First-principles data

baddeleyite-type HfO2, La_Hf-Cu_i, net spin 0 μB at charge 0 and 1 μB at charge -1, in a metastable form at charge 0
functional: HSE06
remark: one charge is never the lowest (negative U); from an extrapolated curve; such barriers missed their lab check, and real ones can be far lower
Eb,n (classical, CC diagram, q = 0 before capture): 0.07 eV
Marcus barrier for electron capture in charge state 0: 0.08 eV

c-Si, Ge_Si-S_Si, net spin 0 μB at charge +2 and 1 μB at charge +1
functional: HSE06
remark: such barriers missed their lab check, and real ones can be far lower
classical hole capture barrier at charge +1 from the configuration coordinate diagram: 0.41 eV

hexagonal La2O3 (space group P-3m1), vanadium (V, which isn't a vacancy) on La's site, net spin 0 μB at charge +2 and 1 μB at charge +1
functional: HISS
remark: from an extrapolated curve; such barriers missed their lab check, and real ones can be far lower
Eb,n (classical, CC diagram, q = +2 before capture): 0.58 eV

corundum (Al2O3), Pt_i, net spin 1 μB at charge -1 and 0 μB at charge -2, in a metastable form at charge -2
functional: HISS
remark: one charge is never the lowest (negative U); such barriers missed their lab check, and real ones can be far lower
Eb,n (classical, CC diagram, q = -1 before capture): 0.31 eV
Marcus barrier for electron capture in charge state -1: 0.17 eV